According to DD-r2SCANH with spin-orbit coupling, Li₃Ti₇Ir₇Cu₃Ga₃Sb₄ in R3 has an excess of the least direct gap over the band gap by DD-r2SCANH of 0.04 eV. At the DD-r2SCANH with spin-orbit coupling level, CdAl3Sb3Se in R3m shows an excess of the least direct gap over the band gap by DD-r2SCANH of 0.12 eV. According to DD-r2SCANH with spin-orbit coupling, RbK₂Tl₂In₂I₇ in I4/mmm has an excess of the least direct gap over the band gap by DD-r2SCANH of 0.00 eV. According to DD-r2SCANH with spin-orbit coupling, CaZrS3 in R-3 has an excess of the least direct gap over the band gap by DD-r2SCANH of 0.18 eV. According to DD-r2SCANH, Al₂O₃ in Pbcn has an excess of the least direct gap over the band gap by DD-r2SCANH of 0.00 eV. According to DD-r2SCANH with spin-orbit coupling, LuCuSe₂ in P3m1 has an excess of the least direct gap over the band gap by DD-r2SCANH of 0.34 eV. At the DD-r2SCANH with spin-orbit coupling level, La₂ZnO₄ in P4₂/ncm shows an excess of the least direct gap over the band gap by DD-r2SCANH of 0.00 eV. At the DD-r2SCANH with spin-orbit coupling level, Li₄HgCdSn₂S₈ in P1 shows an excess of the least direct gap over the band gap by DD-r2SCANH of 0.00 eV.